Calculated properties

BaCa2SiO5 (space group No. 111) was studied in LDA (remark: doubtful: it includes the strain energy of another functional's geometry), where its mixing enthalpy with respect to P-43m Ba3SiO5 and P-43m Ca3SiO5 equals 69.00 meV/atom.